DFT results

Formula & System & Theory & Remark & Q_Bader of Hf (ground state) [e] & Q_Bader of Hf (final state, incl. core-hole charge) [e] \\
\hline
a-HfO2 (6.7 OH/nm²) & surface Hf atom (bonded to 6 O, and to O of the adsorbate; 3.2 Å below the adsorbate-free surface's top heavy atom) beside intact adsorbed AlMe2(OiPr), coverage 0.84 × 10¹⁴ cm⁻² & r2SCAN on r2SCAN+rVV10 geometries & one small patch, and a learned potential made the glass & 2.65 & 2.79 \\